{"formula": "4H-silicon carbide", "case": "Cl_C–Ga_Si complex, 4H polytype, charge +2, on the C site with 4 Si at 1.89 Å and the Si site with 4 C at 1.89 to 1.90 Å, atom: Cl with 3 Si at 2.25 to 2.32 Å and 1 Ga at 2.37 Å, part of the defect", "xc": "HSE06 ΔSCF on r²SCAN geometries", "remark": "such values missed their lab check, which had only other elements", "Cl 2p core-level shift with respect to Cl_C in the +3 charge state [eV]": -0.54}